Ta2CrMo2Fe intermetallic (#12) by DFT-PBEsol => V/N 14.9 Å³ per atom
BaSrAu6Ga4 intermetallic (#191) by DFT-r2SCAN => V/N 21.1 Å³ per atom